Calculated properties

Compound  Space group  Case  Method  Remark  Result
hexagonal osmium  P63/mmc  freestanding [0001]-oriented nanowire, 1.24 nm in diameter,, 37 atoms per repeat, 300 K, current along the wire  PBEsol on rescaled r2SCAN geometries  not checked against measurements; functionals differ widely on its moments; the k-mesh may miscount a channel  conductance in the ballistic limit (Fermi energy shifted by -0.2 eV) 16.0 G₀; conductance in the ballistic limit (Fermi energy shifted by -0.1 eV) 14.3 G₀; conductance in the ballistic limit (Fermi energy shifted by +0.1 eV) 14.9 G₀; conductance in the ballistic limit (Fermi energy shifted by +0.2 eV) 14.0 G₀
Mo3Si  Pm-3n  free-standing 0.55 nm diameter [100] nanowire, 8 atoms per repeat, as Mo6Si2, 300 K, current along the wire  r²SCAN  not checked against measurements; magnetic here, unlike the bulk, perhaps spuriously  conductance in the ballistic limit (Fermi energy shifted by -0.2 eV) 2.76 G₀; conductance in the ballistic limit (Fermi energy shifted by -0.1 eV) 2.46 G₀; conductance in the ballistic limit (Fermi energy shifted by +0.1 eV) 1.29 G₀; conductance in the ballistic limit (Fermi energy shifted by +0.2 eV) 2.23 G₀
cubic nickel monoaluminide  Pm-3m  freestanding [111]-oriented nanowire, 1.27 nm in diameter,, 54 atoms per repeat, as Al27Ni27, 300 K, current along the wire  PBEsol on rescaled r2SCAN geometries  not checked against measurements  Sharvin conductance 13.2 G₀; area-normalized ballistic conductance 0.800 ×10¹⁵ S/m²; ballistic conductance per area normalized to the bulk value 0.738; electrical conductivity normalized to the bulk value for the same constant relaxation time 0.493
cubic platinum  Fm-3m  freestanding [110]-oriented nanowire, 0.46 nm in diameter,, 3 atoms per repeat, 300 K, current along the wire  RPBE on rescaled PBEsol geometries  not checked against measurements; functionals differ widely on its moments; its moments gain little, and may vanish with more k-points  Sharvin conductance 4.56 G₀; area-normalized ballistic conductance 2.09 ×10¹⁵ S/m²; ballistic conductance per area normalized to the bulk value 1.04; electrical conductivity normalized to the bulk value for the same constant relaxation time 1.05; majority-spin ballistic conductance fraction G_maj/(G_maj + G_min) 55 %
TiSi2  Fddd  free-standing 0.58 nm diameter [100] nanowire, with a the shortest axis and c the longest, 9 atoms per repeat, as Ti3Si6, 300 K, current along the wire  RPBE on rescaled r2SCAN geometries  not checked against measurements; partly reconstructed from the ideal cut  conductance in the ballistic limit (Fermi energy shifted by -0.2 eV) 0.819 G₀; conductance in the ballistic limit (Fermi energy shifted by -0.1 eV) 0.604 G₀; conductance in the ballistic limit (Fermi energy shifted by +0.1 eV) 1.07 G₀; conductance in the ballistic limit (Fermi energy shifted by +0.2 eV) 1.87 G₀
cubic niobium  Im-3m  freestanding [111]-oriented nanowire, 0.57 nm in diameter,, 4 atoms per repeat, 300 K, current along the wire  PBEsol on rescaled r2SCAN geometries  not checked against measurements  Sharvin conductance 4.67 G₀; area-normalized ballistic conductance 1.45 ×10¹⁵ S/m²; ballistic conductance per area normalized to the bulk value 0.757; electrical conductivity normalized to the bulk value for the same constant relaxation time 0.503; majority-spin ballistic conductance fraction G_maj/(G_maj + G_min) 54 %
tetragonal tungsten disilicide  I4/mmm  freestanding [001]-oriented nanowire, 1.28 nm in diameter,, 75 atoms per repeat, as W25Si50, 300 K, current along the wire  r²SCAN  not checked against measurements  conductance in the ballistic limit (Fermi energy shifted by -0.2 eV) 11.4 G₀; conductance in the ballistic limit (Fermi energy shifted by -0.1 eV) 11.6 G₀; conductance in the ballistic limit (Fermi energy shifted by +0.1 eV) 7.93 G₀; conductance in the ballistic limit (Fermi energy shifted by +0.2 eV) 7.16 G₀
cubic tantalum  Im-3m  freestanding [111]-oriented nanowire, 0.98 nm in diameter,, 12 atoms per repeat, 300 K, current along the wire  RPBE on rescaled r2SCAN geometries  not checked against measurements; functionals differ widely on its moments  conductance in the ballistic limit (Fermi energy shifted by -0.2 eV) 9.24 G₀; conductance in the ballistic limit (Fermi energy shifted by -0.1 eV) 11.3 G₀; conductance in the ballistic limit (Fermi energy shifted by +0.1 eV) 10.1 G₀; conductance in the ballistic limit (Fermi energy shifted by +0.2 eV) 9.58 G₀